Simulation summary

We ran HSE06 on Al2B6P2Sb5As (Cm) (remark: doubtful: it includes the strain energy of another functional's geometry) and found that its energy of mixing from AlB3PAs3 and AlB3PSb3 in the Pm structure is -25.45 meV/atom.